First-principles data

We ran HSE06 on r2SCAN geometries on an In atom (bonded to 6 O; 3.72 Å from the defect) at an O vacancy holding one H (charge +1; as H on metal; the missing O was bonded to 2 In and 1 Ga; nearest metals Ga at 1.9 Å, In at 2.0 Å, In at 2.4 Å, Ga at 3.3 Å and Zn at 3.4 Å) in InGaZnO4 (amorphous, quench rate = 3 K/ps) (remark: such values missed their lab check, which had only other elements; a learned potential made the glass) and found that its quadrupole coupling C_Q of ¹¹⁵In is -254 MHz.